Calculated properties

formula  system  theory  remark  shortest O–Ir bond length between adsorbate and surface [Å]  internal O-H bond length of the adsorbate [Å]
OH coadsorbed with acac on Ir(211) (acac preadsorbed at 1.6 nm⁻²)  1.82 nm² cell, acac: acetylacetonate  rev-vdW-DF2  the layer has a lower arrangement that the search missed; the search may have missed a lower arrangement of the layer  2.11  0.98